[LAK on r²SCAN geometries] amorphous InGaZnO4 (cooled at 3 K/ps), In atom (bonded to 5 O; to 6 O without the defect; 2.48 Å from the defect) at interstitial H (charge -1; as a hydroxyl; nearest metals Zn at 2.3 Å, Ga at 2.3 Å, In at 2.5 Å, Ga at 2.8 Å and In at 2.8 Å) (remark: such values missed their lab check, which had only other elements; a learned potential made the glass; it may ionize in a larger cell; metals trap two of the electrons, and in HSE06 such forms are almost never as stable as charge +1): C_Q(¹¹⁵In) = -138 MHz
[r²SCAN-D4//ωB97X-D3(BJ)] gas-phase dissociative ionization e⁻ + CuH(hfac) → Cu(hfac) + H⁺ + 2 e⁻, hfac: hexafluoroacetylacetonato (remark: not checked against measurements): 0 K thermochemical limit for the reaction = 15.71 eV